Calculated properties

Compound & Space group & System & Method & Remark & Lowest zone-center optical phonon frequency (negative if imaginary) [cm^-1] \\
\hline
low cristobalite (silica) & - & (100) biaxial strain, ε = +2% & DFT (PBEsol) & - & 10.83 \\
Pb6CdSTe6 & R3m, No. 160 & - & r2SCAN meta-GGA & - & 12.97 \\
Gd2Co2Si5Ge & Amm2, No. 38 & - & PET-OMat-S (machine-learned potential) & - & 94.75 \\
Ti2AlAg & P4/mmm, No. 123 & - & HSE12 & doubtful: a missing or small moment may come from starting with too little spin, or none & 163.9 \\